{"formula": "gas-phase reaction MoH2(EtCp)2 → Mo(EtCp)2 + H2", "xc": "optB88-vdW//PBE0-D3(BJ)", "remark": "not checked against measurements", "enthalpy change for the reaction at 298 K [kJ mol⁻¹]": 125.0}
{"formula": "gas-phase reaction Si(nPr)(NMe2)3 → SiH(NMe2)3 + propene", "xc": "r2SCAN-D4//PBE0-D3(BJ)", "remark": "not checked against measurements", "ΔH(298 K) of reaction [kJ mol⁻¹]": 119.1}